Q: What does GGA-PBEsol give for Gd substituting for Ba in cubic BaSnO3 (space group Pm-3m) (12.5% Gd)?
A: The a is 4.129 angstrom, the average distance from the dopant site to its 12 nearest neighbors is 2.814 angstrom and the ΔV_atom/V_atom is 0.539 %.

Q: What does GGA-PBEsol give for the (110) surface of FePt2 (space group I4/mmm) (9.6 Å film)?
A: The specific surface energy is 2.46 J/m².

Q: What does r2SCAN+D3(BJ) give for a neutral Pt-on-Mo antisite (site 1 of 4) in Mo9Pt2Ag (space group P2/m) (24-atom cell)?
A: The N(E) within ~0.4 eV of E_F is 0.718 states/eV per atom.

Task: estimate the HSE result for a Sc4Ir3(0001) slab (space group R-3m, rhombohedral) (14.6 Å slab).
Answer: N(E) within ~0.2 eV of E_F 0.547 states/eV per atom

Q: What does SCAN+rVV10 give for Cd4FeOTeSe3 (space group P1, triclinic)?
A: The maximum local spin moment is 3.417 Bohr magnetons.

Task: estimate the r²SCAN result for a neutral Al antisite on the Zr site in Hf2ZrAl (space group P4/mmm, tetragonal) (32-atom host supercell).
Answer: N(E) within ~0.4 eV of E_F 0.783 states/eV per atom

Q: What does PET-OMat-S (machine-learned potential) give for Cs on the K site in K2HfTaO6 (space group Fm-3m, cubic) (1 out of 8)?
A: The substitution energy E_sub is 1.16 eV.

Task: estimate the r²SCAN result for In4Ga3AlP8 (space group Cm, monoclinic).
Answer: a 13.91 angstrom, lattice constant b 8.036 angstrom and unit-cell parameter c 8.051 angstrom

Q: What does DFT-LDA give for Hg4N2ICl (space group P63/mmc) (remark: doubtful: it includes the strain energy of another functional's geometry)?
A: The excess enthalpy over a mechanical mixture of P63/mmc Hg2NCl and P63/mmc Hg2NI is -5.671 meV atom⁻¹.

Task: estimate the PET-OMat-S (machine-learned potential) result for the (110) surface of PtCuAl (space group F-43m) (4.1 Å film).
Answer: specific surface energy 1.16 J/m²

Task: estimate the r²SCAN result for an AlSnS2(11-20) slab (space group R-3m, rhombohedral) (6.9 Å slab).
Answer: vacuum work function 5.60 eV

Task: estimate the r²SCAN result for a La3Sb(3 1 1) slab (space group Pm-3m, cubic) (8.9 Å slab).
Answer: calculated E_g 0.00 eV

Task: estimate the SevenNet-0 (machine-learned potential) result for NbW3CoNi3Ge4 (space group Pm).
Answer: enthalpy of formation -0.21 eV atom⁻¹

Task: estimate the r2SCAN+SOC result for Sb on the Sn site in La2Pt3Sn (space group P63/mmc, hexagonal) (1 out of 6).
Answer: N(E) within ~0.4 eV of E_F 0.636 states/eV per atom

Task: estimate the HSE result for a Ta3VW4(1 1 0) slab (space group P4/mmm, tetragonal) (4.5 Å slab) (remark: doubtful: it includes the strain energy of another functional's geometry).
Answer: specific surface energy 3.21 J/m²

Q: What does GGA-PBEsol give for MoMnAs (space group F-43m, cubic)?
A: The G_H is 91.10 GPa, the Hill Young's modulus E_H is 240.5 GPa, the C11 is 353.3 GPa, the C12 is 157.8 GPa, the C44 is 86.89 GPa and the ν_VRH is 0.320.

Q: What does PET-OMat-S (machine-learned potential) give for Ti4Ru3Ag (space group Fmmm, orthorhombic)?
A: The G_H is 68.92 GPa, the Hill Young's modulus E_H is 183.0 GPa, the largest normal-mode wavenumber at the simulation cell's Brillouin-zone center is 307.6 cm^-1, the ν_VRH is 0.328, the aggregate compressional wave velocity V_P is 5.725 km s⁻¹ and the speed of sound (shear waves, polycrystal) is 2.897 km s⁻¹.

Q: What does AM05 give for Ta on the Zr site in Zr3Zn3N (space group Fd-3m, cubic) (1 out of 12) (remark: doubtful: it includes the strain energy of another functional's geometry)?
A: The substitution energy E_sub is 0.81 eV.

Q: What does rVV10 give for an ultrathin sheet of ordered WSe0.5Te1.5 (space group Cm, monoclinic) (3 layers thick)?
A: The energy of cleavage is 0.49 J/m².

Q: What does HSE give for a neutral native Pt interstitial in Ti3Pt4Si4 (space group C2/m, monoclinic) (33-atom simulation cell, with respect to the elemental phases) (remark: doubtful: it includes the strain energy of another functional's geometry)?
A: The formation energy E_f is 1.18 eV.

Q: What does r2SCAN+D3(BJ)-ATM give for a neutral vacancy on the Ta sublattice (site 1 of 2) in Ti3Ta2Nb2N7 (space group Cm, monoclinic) (42-atom simulation cell, with respect to the elemental phases)?
A: The formation energy E_f is 2.79 eV.

Task: estimate the GGA-PBEsol result for Ba2PtGa (space group R3m, rhombohedral).
Answer: bulk modulus 18 GPa

Q: What does GGA-PBEsol give for Sb on the Sn site in CaZnSn (space group P63mc, hexagonal) (1 out of 8)?
A: The N(E) within ~0.4 eV of E_F is 0.240 states/eV per atom.

Q: What does HISS+SOC give for a BaTlAs(11-20) slab (space group P3m1, trigonal) (6.9 Å slab)?
A: The electron affinity χ is 2.57 eV.

Q: What does OFR2 give for HfTiPd4Al2 (space group P-6m2, hexagonal)?
A: The N(E) within ~0.4 eV of E_F is 0.588 states/eV per atom.

Q: What does DFT-LDA give for a neutral vacancy on the Si sublattice (site 3 of 5) in ordered Ge0.6875Si0.3125 (space group Cm, monoclinic) (48-atom host supercell) (remark: doubtful)?
A: The net spin magnetic moment per cell is 0.000 Bohr magnetons.

Task: estimate the r²SCAN result for Au on the Ni site (site 2 of 3) in Ni5Al (space group Cmmm, orthorhombic) (1 out of 30).
Answer: a 3.548 angstrom, lattice constant b 10.60 angstrom, unit-cell parameter c 3.518 angstrom, average distance from the dopant site to its 12 nearest neighbors 2.562 angstrom and ΔV_atom/V_atom 1.942 %

Q: What does r2SCAN+SOC give for an AuGeP2(1 1 0) slab (space group I-42d, tetragonal) (5.9 Å slab)?
A: The vacuum work function is 5.18 eV.

Task: estimate the MACE-MPA-0 (machine-learned potential) result for ordered Ba0.25Sr0.75S (space group P63/mmc, hexagonal).
Answer: G_H 25.19 GPa, Hill Young's modulus E_H 63.71 GPa, C11 74.14 GPa, C12 32.77 GPa, C13 18.98 GPa and C33 119.9 GPa

Task: estimate the rMS-RPBEl result for a CoPdNi2(1 0 0) slab (space group I-4m2, tetragonal) (8.9 Å slab).
Answer: vacuum work function 4.62 eV

Q: What does GGA-PBEsol give for Fe on the Mn site in CrMnPd6 (space group P4/mmm, tetragonal) (1 out of 4)?
A: The substitution energy E_sub is 0.32 eV.

Task: estimate the r2SCAN+SOC result for Hf5S3Se5Te2 (space group P3m1, trigonal).
Answer: N(E) within ~0.4 eV of E_F 0.208 states/eV per atom